Compound, Symmetry, Theory, "Calculated excess of the least direct gap over the band gap, by the optimally tuned hybrid [eV]"
AgAlO₂, "P6₃/mmc, no. 194", "an optimally tuned hybrid (PBE-based, with a spin-orbit correction)", 1.16
Rb₂ThMo₃O₁₂, "C2/c, no. 15", "an optimally tuned hybrid (PBE-based, with a spin-orbit correction)", 0.00
zinc-blende ZnS, F-43m, "an optimally tuned hybrid (PBE-based, with a spin-orbit correction)", 0.00
CuBeGaSe3, Cm, "an optimally tuned hybrid (PBE-based, with a spin-orbit correction)", 0.00